Relaxed structures from a DFT study of interstitial H near the interface of orthorhombic HfO2(100) on amorphous SiO2

They can include metastable forms and reference structures, such as a clean host or a free molecule. Learned potentials proposed many of the starting structures, and made any amorphous part.

A periodic cell (HHf50O174Si37, net moment 1 μB), relaxed in r2SCAN:
262
Lattice="11.2608 0 0 0.0512 11.2991 0 0 0 25.829" pbc="T T T"
O 9.64 7.985 -0.001
O 11.157 10.233 0.024
O 6.701 1.085 0.132
O 2.868 6.021 0.164
O 4.93 7.647 0.21
O 9.267 1.912 0.295
O 0.334 6.769 0.323
O 7.232 8.848 0.262
O 4.85 4.144 0.418
O 2.444 10.922 0.381
Hf 2.404 1.846 0.939
Hf 9.072 4.121 0.946
Hf 1.086 4.96 0.947
Hf 3.543 9.298 1.078
Hf 11.25 8.585 1.178
Hf 6.804 10.696 1.243
Hf 5.876 2.795 1.348
Hf 4.616 5.879 1.282
Hf 10.424 0.619 1.428
Hf 8.195 7.386 1.397
O 8.755 10.706 1.739
O 4.224 1.593 1.774
O 10.865 3.686 1.833
O 6.555 6.184 1.864
O 1.851 8.421 1.883
O 0.951 1.093 2.443
O 7.674 3.321 2.412
O 2.019 3.398 2.425
O 5.321 10.052 2.388
O 9.895 7.904 2.546
O 8.861 5.59 2.565
O 4.153 7.881 2.636
O 6.466 1.016 2.713
O 3.223 5.568 2.66
O 10.998 10.195 2.664
O 0.725 6.103 2.941
O 5.295 3.985 3.033
O 7.483 8.624 2.993
O 3.02 10.669 3.016
O 9.768 1.617 3.112
Hf 4.597 0.512 3.592
Hf 0.267 2.842 3.603
Hf 7.035 5.097 3.634
Hf 2.419 7.298 3.604
Hf 9.242 9.662 3.701
Hf 7.92 1.811 4.008
Hf 3.422 4.058 4.009
Hf 10.27 6.28 4.005
Hf 5.635 8.557 3.952
Hf 1.263 10.838 3.968
O 3.479 1.957 4.449
O 10.297 4.216 4.508
O 5.798 6.493 4.468
O 1.243 8.745 4.49
O 8.062 11.052 4.516
O 0.506 1.286 5.01
O 7.269 3.558 5.045
O 9.528 8.077 5.039
O 5.044 10.316 5.008
O 2.734 5.806 5.109
O 1.669 3.536 5.206
O 8.433 5.807 5.191
O 3.921 8.051 5.232
O 10.671 10.34 5.241
O 6.148 1.295 5.296
O 4.649 4.243 5.719
O 0.166 6.505 5.723
O 6.913 8.786 5.681
O 2.45 11.039 5.714
O 9.119 2.017 5.753
Hf 0.072 8.6 6.248
Hf 2.295 1.794 6.26
Hf 9.068 4.073 6.274
Hf 4.553 6.324 6.26
Hf 6.823 10.854 6.262
Hf 10.322 0.629 6.592
Hf 5.835 2.867 6.646
Hf 1.358 5.111 6.644
Hf 8.085 7.398 6.576
Hf 3.638 9.639 6.596
O 6.397 6.195 7.096
O 1.912 8.51 7.117
O 8.638 10.778 7.149
O 4.111 1.724 7.171
O 10.895 3.946 7.152
O 0.832 1.127 7.577
O 9.865 7.926 7.621
O 5.396 10.198 7.635
O 7.612 3.421 7.698
O 3.148 5.633 7.676
O 8.75 5.659 7.809
O 4.267 7.937 7.83
O 10.998 10.168 7.793
O 6.502 1.148 7.937
O 1.986 3.37 7.905
O 0.766 6.228 8.339
O 7.5 8.516 8.327
O 9.739 1.726 8.417
O 5.239 3.927 8.415
O 3.069 10.766 8.363
Hf 4.726 0.635 8.932
Hf 0.184 2.869 8.924
Hf 6.923 5.194 8.885
Hf 2.501 7.397 8.855
Hf 9.19 9.699 8.853
Hf 1.219 10.783 9.125
Hf 10.169 6.398 9.16
Hf 7.9 1.914 9.323
Hf 3.414 4.021 9.326
Hf 5.68 8.666 9.271
O 1.206 8.724 9.634
O 5.671 6.565 9.665
O 10.27 4.323 9.804
O 8.221 11.203 9.926
O 3.51 1.943 9.959
O 0.623 1.216 10.088
O 2.716 5.811 10.233
O 9.56 8.137 10.21
O 5.127 10.426 10.233
O 10.663 10.339 10.328
O 7.269 3.698 10.384
O 8.375 5.95 10.367
O 3.866 8.162 10.503
O 6.15 1.446 10.586
O 1.591 3.526 10.595
O 6.962 8.908 10.947
O 4.627 4.28 11.035
O 11.256 6.538 11
O 9.104 2.191 11.135
O 2.248 10.808 11.095
Hf 4.444 6.376 11.415
Hf 0.132 8.634 11.412
Hf 2.168 1.548 11.484
Hf 9.008 4.257 11.466
Hf 6.713 10.92 11.634
Hf 9.96 0.407 11.651
Hf 1.23 5.253 11.826
Hf 8.211 7.532 11.818
Hf 5.894 3.036 12.08
O 6.362 6.325 12.132
O 1.823 8.204 12.272
Hf 3.349 9.473 12.268
O 10.814 3.975 12.487
O 0.288 1.471 12.595
O 8.447 11.023 12.552
O 3.011 5.783 12.804
O 3.478 0.994 12.917
O 9.875 8.156 12.859
O 10.98 10.285 12.903
O 8.766 5.781 12.954
O 5.18 10.342 13.048
O 6.095 1.253 13.094
O 4.607 7.713 13.136
O 1.902 3.267 13.227
O 7.463 3.777 13.196
Si 0.287 2.865 13.39
Si 6.088 7.192 13.547
O 7.282 8.231 13.528
O 4.544 3.404 13.564
Si 4.793 0.5 13.744
O 0.801 5.833 13.752
Si 10.326 9.255 13.99
Si 7.808 5.126 14.116
O 2.729 9.847 14.142
Si 2.283 6.102 14.294
Si 3.163 3.49 14.355
O 6.469 5.971 14.593
O 0.333 8.695 14.805
O 11.01 2.688 14.854
Si 1.908 8.903 15.146
O 9.198 9.604 15.098
O 2.887 4.864 15.152
O 2.565 7.418 15.16
O 4.762 0.667 15.371
O 2.841 2.323 15.438
O 8.701 4.963 15.449
O 0.399 0.29 15.948
Si 11.04 1.757 16.174
Si 4.088 1.817 16.332
O 9.499 7.345 16.4
O 5.022 3.155 16.493
O 9.486 1.551 16.576
Si 9.207 8.936 16.591
Si 9.4 5.76 16.686
O 1.839 9.508 16.668
O 10.797 5.008 17.025
Si 0.604 10.45 17.118
O 7.47 3.09 17.243
O 0.562 2.616 17.299
O 7.783 9.145 17.392
O 10.453 9.653 17.367
Si 6.013 3.594 17.695
O 3.672 1.385 17.845
Si 8.653 2.173 17.809
Si 11.052 3.801 18.092
O 6.073 5.168 18.102
O 8.615 5.569 18.069
O 0.946 11.271 18.475
O 7.987 0.97 18.644
O 9.689 3.096 18.661
Si 7.067 8.908 18.858
O 5.549 2.764 19.002
Si 7.318 5.807 18.964
O 5.452 9.057 19.145
Si 4.25 1.856 19.306
O 0.671 4.31 19.32
O 7.297 7.376 19.265
O 1.262 6.894 19.664
Si 8.415 0.097 19.93
O 7.787 9.937 19.878
Si 0.334 10.935 19.933
O 10.049 11.288 19.969
O 4.729 0.554 20.111
O 0.516 9.355 20.085
Si 1.157 5.427 20.347
O 3.286 2.666 20.35
O 7.46 5.057 20.382
O 3.068 8.732 20.372
Si 1.538 8.225 20.552
Si 4.678 8.784 20.568
O 2.628 5.104 20.901
O 0.983 0.471 21.108
O 7.982 0.898 21.24
O 5.077 4.361 21.164
O 5.175 7.429 21.309
Si 3.567 3.907 21.394
O 0.177 5.507 21.64
Si 4.692 0.184 21.692
Si 6.577 4.622 21.66
O 5.062 9.912 21.672
O 1.091 7.917 22.084
O 7.219 3.269 22.24
O 3.261 0.447 22.333
Si 7.238 1.674 22.406
Si 1.691 0.678 22.528
O 5.747 1.069 22.536
O 6.489 5.773 22.801
Si 0.453 6.602 22.808
Si 5.451 7.02 22.857
O 3.388 3.674 22.996
O 1.397 2.154 23.127
H 9.424 9.775 23.177
O 4.072 6.686 23.619
O 1.238 10.895 23.638
O 10.351 6.762 23.656
O 6.161 8.218 23.714
O 8.097 1.415 23.759
O 1.605 6.184 23.847
Si 2.523 2.857 24.104
Si 2.811 6.949 24.637
O 3.32 1.741 24.938
O 2.637 8.479 25.134
Si 10.14 6.435 25.245
Si 5.861 8.681 25.215
Si 1.144 11.074 25.225
Si 7.902 1.93 25.25
O 1.882 3.583 25.467
O 10.633 4.784 25.496
O 7.408 3.429 25.607
O 5.189 10.106 25.6
O 0.586 1.243 25.747
O 8.594 5.891 25.793

A periodic cell (HHf50O174Si37, net moment 1 μB), relaxed in r2SCAN:
262
Lattice="11.2608 0 0 0.0512 11.2991 0 0 0 25.829" pbc="T T T"
O 9.624 7.99 0.002
O 11.142 10.238 0.026
O 6.686 1.089 0.134
O 2.852 6.025 0.168
O 4.914 7.651 0.213
O 9.252 1.917 0.297
O 0.318 6.773 0.326
O 7.217 8.853 0.264
O 4.835 4.148 0.42
O 2.429 10.927 0.384
Hf 2.388 1.851 0.941
Hf 9.056 4.125 0.948
Hf 1.07 4.965 0.949
Hf 3.527 9.303 1.082
Hf 11.235 8.591 1.18
Hf 6.789 10.7 1.246
Hf 4.601 5.884 1.285
Hf 10.409 0.624 1.43
Hf 5.86 2.8 1.35
Hf 8.18 7.391 1.4
O 8.74 10.71 1.741
O 4.209 1.598 1.776
O 10.849 3.691 1.835
O 6.54 6.189 1.867
O 1.835 8.426 1.886
O 0.936 1.098 2.445
O 7.658 3.326 2.414
O 2.004 3.403 2.427
O 5.305 10.057 2.391
O 9.88 7.909 2.548
O 8.846 5.595 2.567
O 4.137 7.886 2.639
O 6.451 1.021 2.715
O 3.209 5.573 2.663
O 10.983 10.2 2.666
O 0.71 6.107 2.943
O 5.28 3.989 3.035
O 7.468 8.629 2.995
O 3.005 10.674 3.018
O 9.752 1.622 3.114
Hf 4.582 0.517 3.595
Hf 0.251 2.847 3.605
Hf 7.02 5.102 3.636
Hf 2.403 7.303 3.607
Hf 9.227 9.667 3.704
Hf 7.905 1.815 4.01
Hf 3.407 4.062 4.011
Hf 10.255 6.284 4.008
Hf 5.619 8.562 3.954
Hf 1.248 10.843 3.971
O 3.464 1.962 4.451
O 10.281 4.221 4.51
O 5.782 6.498 4.47
O 1.227 8.75 4.493
O 8.046 11.056 4.518
O 0.491 1.292 5.013
O 7.253 3.563 5.048
O 9.512 8.082 5.041
O 5.028 10.321 5.01
O 2.719 5.811 5.111
O 1.653 3.541 5.208
O 8.418 5.812 5.193
O 3.906 8.056 5.234
O 10.656 10.345 5.243
O 6.132 1.3 5.298
O 4.633 4.248 5.721
O 0.15 6.509 5.725
O 6.897 8.791 5.683
O 2.435 11.044 5.716
O 9.104 2.022 5.755
Hf 2.279 1.798 6.262
Hf 9.053 4.078 6.276
Hf 4.538 6.328 6.262
Hf 0.057 8.605 6.25
Hf 6.808 10.859 6.264
Hf 10.306 0.634 6.595
Hf 5.82 2.872 6.648
Hf 1.342 5.116 6.647
Hf 8.069 7.403 6.578
Hf 3.622 9.643 6.598
O 6.382 6.199 7.098
O 1.897 8.515 7.12
O 4.096 1.728 7.173
O 10.88 3.951 7.154
O 8.623 10.783 7.151
O 0.817 1.132 7.579
O 9.849 7.931 7.623
O 5.381 10.203 7.638
O 7.596 3.426 7.7
O 3.133 5.638 7.678
O 8.735 5.664 7.812
O 4.252 7.941 7.832
O 10.983 10.173 7.795
O 6.487 1.153 7.939
O 1.971 3.375 7.907
O 0.75 6.232 8.341
O 7.484 8.521 8.329
O 9.723 1.73 8.419
O 5.223 3.932 8.418
O 3.054 10.771 8.365
Hf 4.71 0.64 8.934
Hf 0.168 2.874 8.926
Hf 6.908 5.199 8.887
Hf 2.485 7.402 8.857
Hf 9.174 9.704 8.855
Hf 1.204 10.787 9.127
Hf 10.153 6.403 9.162
Hf 7.884 1.919 9.325
Hf 3.398 4.026 9.328
Hf 5.664 8.671 9.273
O 1.19 8.729 9.636
O 5.655 6.57 9.667
O 10.255 4.328 9.806
O 8.205 11.208 9.928
O 3.494 1.948 9.961
O 0.607 1.22 10.09
O 2.701 5.816 10.235
O 9.545 8.142 10.212
O 5.111 10.43 10.235
O 10.647 10.344 10.33
O 7.254 3.702 10.386
O 8.36 5.955 10.37
O 3.85 8.167 10.505
O 6.134 1.451 10.588
O 1.576 3.531 10.597
O 6.947 8.913 10.949
O 4.612 4.285 11.037
O 11.241 6.542 11.003
O 9.089 2.196 11.137
O 2.232 10.812 11.097
Hf 4.428 6.381 11.417
Hf 0.116 8.639 11.414
Hf 2.152 1.552 11.486
Hf 8.992 4.262 11.468
Hf 6.697 10.925 11.635
Hf 9.944 0.411 11.653
Hf 1.214 5.257 11.828
Hf 8.195 7.537 11.82
Hf 5.878 3.041 12.082
O 6.347 6.33 12.134
O 1.808 8.209 12.273
Hf 3.334 9.478 12.269
O 10.799 3.979 12.489
O 0.273 1.476 12.597
O 8.431 11.027 12.554
O 2.996 5.787 12.806
O 3.463 0.998 12.919
O 9.859 8.16 12.861
O 10.965 10.29 12.905
O 8.751 5.786 12.956
O 5.165 10.346 13.05
O 6.079 1.258 13.095
O 4.592 7.718 13.137
O 1.886 3.272 13.229
O 7.447 3.782 13.197
Si 0.271 2.87 13.392
Si 6.072 7.197 13.549
O 7.266 8.236 13.53
O 4.529 3.409 13.566
Si 4.778 0.505 13.745
O 0.785 5.838 13.754
Si 10.311 9.26 13.992
Si 7.793 5.131 14.117
O 2.714 9.851 14.143
Si 2.268 6.106 14.295
Si 3.148 3.495 14.357
O 6.453 5.976 14.594
O 0.319 8.7 14.806
O 10.996 2.692 14.857
Si 1.893 8.908 15.147
O 9.184 9.608 15.101
O 2.871 4.868 15.153
O 2.551 7.422 15.161
O 4.747 0.672 15.373
O 2.825 2.327 15.44
O 8.685 4.968 15.451
O 0.383 0.294 15.952
Si 11.024 1.761 16.178
Si 4.073 1.822 16.333
O 9.485 7.35 16.402
O 5.006 3.161 16.494
O 9.47 1.555 16.578
Si 9.193 8.94 16.594
Si 9.385 5.765 16.687
O 1.825 9.512 16.669
O 10.78 5.011 17.027
Si 0.59 10.453 17.121
O 7.453 3.095 17.243
O 0.545 2.62 17.303
O 7.769 9.148 17.396
O 10.439 9.657 17.37
Si 5.997 3.6 17.695
O 3.658 1.389 17.846
Si 8.636 2.178 17.81
Si 11.035 3.805 18.095
O 6.058 5.174 18.104
O 8.599 5.575 18.072
O 0.936 11.271 18.479
O 7.967 0.976 18.645
O 9.671 3.1 18.663
Si 7.052 8.913 18.862
O 5.534 2.771 19.003
Si 7.303 5.812 18.967
O 5.436 9.062 19.148
Si 4.235 1.861 19.308
O 0.653 4.315 19.324
O 7.281 7.381 19.27
O 1.244 6.899 19.666
Si 8.399 0.104 19.931
O 7.772 9.943 19.881
Si 0.317 10.94 19.935
O 10.033 11.298 19.962
O 4.715 0.561 20.113
O 0.495 9.359 20.092
Si 1.14 5.432 20.35
O 3.27 2.671 20.351
O 7.444 5.061 20.384
O 3.05 8.738 20.371
Si 1.52 8.23 20.554
Si 4.66 8.789 20.569
O 2.612 5.109 20.901
O 0.964 0.475 21.111
O 7.968 0.904 21.242
O 5.061 4.367 21.166
O 5.155 7.434 21.312
Si 3.551 3.912 21.395
O 0.161 5.511 21.643
Si 4.676 0.19 21.693
Si 6.56 4.627 21.662
O 5.043 9.917 21.674
O 1.078 7.92 22.087
O 7.202 3.274 22.244
O 3.245 0.457 22.333
Si 7.224 1.679 22.407
Si 1.674 0.683 22.53
O 5.733 1.072 22.538
O 6.473 5.779 22.802
Si 0.438 6.606 22.812
Si 5.434 7.025 22.859
H 9.623 9.746 22.909
O 3.371 3.679 22.997
O 1.379 2.159 23.13
O 4.056 6.69 23.623
O 1.225 10.9 23.641
O 10.336 6.767 23.658
O 6.144 8.224 23.716
O 8.082 1.419 23.761
O 1.589 6.188 23.851
Si 2.507 2.862 24.105
Si 2.795 6.954 24.64
O 3.303 1.746 24.939
O 2.621 8.483 25.137
Si 10.125 6.44 25.247
Si 5.845 8.686 25.218
Si 1.129 11.079 25.227
Si 7.887 1.934 25.252
O 1.866 3.588 25.469
O 10.618 4.788 25.498
O 7.393 3.433 25.609
O 5.173 10.111 25.603
O 0.571 1.248 25.75
O 8.578 5.896 25.795

A periodic cell (HHf50O174Si37, net moment 1 μB), relaxed in r2SCAN:
262
Lattice="11.2608 0 0 0.0512 11.2991 0 0 0 25.829" pbc="T T T"
O 9.665 7.962 0.006
O 11.182 10.209 0.033
O 2.883 6.009 0.147
O 6.899 0.95 0.151
O 4.934 7.647 0.215
O 7.255 8.817 0.237
O 9.366 1.918 0.263
O 0.372 6.771 0.323
O 4.922 4.223 0.364
O 2.485 10.924 0.357
Hf 9.095 4.092 0.944
Hf 2.338 1.825 1.033
Hf 1.13 4.992 1.01
Hf 3.561 9.282 1.078
Hf 5.864 2.742 1.209
Hf 11.254 8.568 1.199
Hf 4.622 5.873 1.306
Hf 6.849 10.618 1.291
Hf 10.432 0.601 1.431
Hf 8.208 7.368 1.392
O 4.19 1.585 1.735
O 10.891 3.683 1.848
O 8.809 10.68 1.754
O 6.56 6.226 1.879
O 1.864 8.418 1.88
O 0.944 1.08 2.449
O 7.692 3.31 2.395
O 5.285 10.036 2.388
O 2.016 3.357 2.468
O 3.119 5.545 2.6
O 8.862 5.585 2.565
O 4.151 7.848 2.649
O 9.881 7.904 2.559
O 6.451 1 2.697
O 11.025 10.178 2.679
O 0.693 6.118 2.935
O 7.469 8.693 2.947
O 5.255 4.054 2.98
O 3.006 10.681 3.01
O 9.769 1.605 3.107
Hf 4.597 0.512 3.573
Hf 0.241 2.841 3.63
Hf 7.021 5.076 3.602
Hf 2.412 7.293 3.607
Hf 9.254 9.669 3.706
Hf 5.633 8.554 3.95
Hf 7.902 1.817 3.982
Hf 3.43 4.059 3.993
Hf 10.244 6.284 4.015
Hf 1.269 10.824 3.988
O 3.489 1.962 4.446
O 10.293 4.222 4.516
O 5.803 6.494 4.47
O 1.246 8.741 4.498
O 8.065 11.057 4.51
O 0.508 1.277 5.013
O 7.256 3.554 5.035
O 9.52 8.076 5.043
O 5.042 10.32 5
O 2.744 5.801 5.09
O 1.664 3.534 5.215
O 8.425 5.802 5.193
O 3.921 8.052 5.236
O 6.148 1.296 5.288
O 10.672 10.335 5.251
O 9.121 2.021 5.739
O 4.649 4.243 5.714
O 0.171 6.506 5.719
O 6.916 8.787 5.67
O 2.456 11.04 5.722
Hf 2.298 1.796 6.259
Hf 9.06 4.07 6.272
Hf 4.558 6.321 6.253
Hf 0.072 8.595 6.257
Hf 6.824 10.857 6.25
Hf 10.315 0.633 6.592
Hf 5.833 2.866 6.639
Hf 1.357 5.11 6.64
Hf 8.08 7.395 6.575
Hf 3.645 9.638 6.597
O 6.395 6.197 7.1
O 1.913 8.515 7.12
O 8.636 10.779 7.148
O 4.112 1.726 7.172
O 10.891 3.951 7.153
O 0.831 1.13 7.575
O 9.862 7.924 7.621
O 5.401 10.199 7.632
O 7.607 3.421 7.694
O 3.145 5.636 7.667
O 8.747 5.659 7.812
O 4.268 7.938 7.833
O 10.996 10.169 7.798
O 6.502 1.149 7.934
O 1.986 3.371 7.907
O 0.765 6.231 8.337
O 7.499 8.516 8.325
O 9.737 1.729 8.413
O 5.238 3.93 8.413
O 3.072 10.767 8.366
Hf 4.728 0.636 8.93
Hf 0.184 2.871 8.921
Hf 6.922 5.194 8.885
Hf 2.502 7.398 8.852
Hf 9.188 9.7 8.852
Hf 1.22 10.784 9.123
Hf 10.168 6.397 9.159
Hf 7.898 1.914 9.321
Hf 3.415 4.021 9.324
Hf 5.681 8.667 9.271
O 1.21 8.726 9.636
O 5.673 6.567 9.668
O 10.271 4.324 9.803
O 8.221 11.205 9.925
O 3.513 1.945 9.958
O 0.624 1.217 10.087
O 2.72 5.812 10.231
O 9.562 8.138 10.209
O 5.132 10.427 10.231
O 10.663 10.341 10.328
O 7.271 3.698 10.383
O 8.376 5.951 10.369
O 3.868 8.164 10.507
O 6.151 1.448 10.586
O 1.592 3.528 10.593
O 6.966 8.909 10.947
O 4.629 4.281 11.036
O 11.259 6.54 10.999
O 9.107 2.193 11.133
O 2.251 10.809 11.097
Hf 4.448 6.378 11.415
Hf 0.133 8.636 11.41
Hf 2.172 1.548 11.482
Hf 9.011 4.258 11.465
Hf 6.715 10.921 11.633
Hf 9.963 0.409 11.651
Hf 1.234 5.256 11.823
Hf 8.213 7.533 11.818
Hf 5.897 3.038 12.079
O 6.365 6.326 12.134
O 1.823 8.207 12.276
Hf 3.35 9.473 12.27
O 10.819 3.978 12.483
O 0.293 1.474 12.594
O 8.45 11.024 12.55
O 3.013 5.787 12.803
O 3.481 0.999 12.92
O 9.879 8.158 12.859
O 10.984 10.289 12.903
O 8.77 5.783 12.954
O 5.181 10.344 13.048
O 6.098 1.255 13.094
O 4.61 7.714 13.139
O 1.912 3.27 13.222
O 7.466 3.778 13.195
Si 0.297 2.871 13.383
Si 6.091 7.194 13.548
O 7.285 8.233 13.529
O 4.553 3.409 13.568
Si 4.796 0.503 13.744
O 0.803 5.834 13.751
Si 10.33 9.259 13.989
Si 7.812 5.128 14.114
O 2.733 9.848 14.147
Si 2.284 6.105 14.293
Si 3.169 3.494 14.354
O 6.473 5.973 14.594
O 0.335 8.701 14.81
O 11.036 2.7 14.853
O 9.203 9.607 15.098
O 2.89 4.867 15.15
O 2.564 7.419 15.164
Si 1.91 8.906 15.151
O 4.766 0.67 15.373
O 2.849 2.329 15.441
O 8.705 4.965 15.448
O 0.412 0.294 15.95
Si 11.061 1.765 16.168
Si 4.096 1.82 16.334
O 9.511 7.347 16.401
O 5.032 3.156 16.5
O 9.503 1.569 16.555
Si 9.213 8.937 16.589
Si 9.409 5.761 16.682
O 1.839 9.51 16.676
O 10.806 5.008 17.017
Si 0.606 10.455 17.123
O 7.481 3.086 17.249
O 0.581 2.619 17.298
O 7.787 9.138 17.387
O 10.452 9.662 17.372
Si 6.025 3.592 17.699
Si 8.673 2.172 17.797
O 3.682 1.389 17.851
Si 11.066 3.804 18.086
O 6.087 5.165 18.109
O 8.629 5.568 18.069
O 0.939 11.282 18.48
O 8.028 0.946 18.613
O 9.706 3.093 18.657
Si 7.082 8.904 18.856
O 5.563 2.763 19.008
Si 7.334 5.803 18.967
O 5.468 9.059 19.145
Si 4.262 1.858 19.311
O 0.687 4.32 19.31
O 7.31 7.372 19.268
O 1.272 6.908 19.661
Si 8.43 0.095 19.921
O 7.815 9.93 19.871
Si 0.349 10.951 19.947
O 10.012 0.001 20.021
O 4.737 0.559 20.122
O 0.539 9.373 20.102
Si 1.17 5.438 20.336
O 3.3 2.671 20.36
O 7.48 5.051 20.384
O 3.085 8.737 20.383
Si 1.553 8.232 20.56
Si 4.696 8.784 20.568
O 2.647 5.118 20.883
O 1.017 0.491 21.114
O 7.947 0.914 21.199
O 5.097 4.364 21.172
O 5.192 7.426 21.303
Si 3.584 3.926 21.384
O 0.194 5.504 21.632
Si 4.72 0.182 21.7
Si 6.6 4.623 21.667
O 5.09 9.911 21.671
O 1.1 7.914 22.087
O 7.233 3.27 22.254
O 3.293 0.439 22.359
Si 7.26 1.675 22.407
Si 1.721 0.658 22.541
O 5.765 1.068 22.559
O 6.512 5.78 22.799
Si 0.468 6.593 22.808
Si 5.465 7.019 22.853
O 3.388 3.706 22.994
O 1.444 2.122 23.19
O 4.085 6.68 23.606
O 1.257 10.87 23.635
O 8.164 1.389 23.721
O 10.372 6.742 23.662
O 6.162 8.224 23.707
O 1.628 6.166 23.832
Si 2.539 2.909 24.111
Si 2.828 6.942 24.628
O 3.454 1.774 24.904
H 4.485 1.925 25.079
O 2.651 8.473 25.12
Si 7.991 1.875 25.23
Si 5.869 8.675 25.213
Si 1.167 11.038 25.226
Si 10.174 6.413 25.255
O 1.942 3.54 25.515
O 10.684 4.779 25.52
O 7.47 3.37 25.563
O 5.208 10.1 25.612
O 0.622 1.216 25.734
O 8.621 5.867 25.795
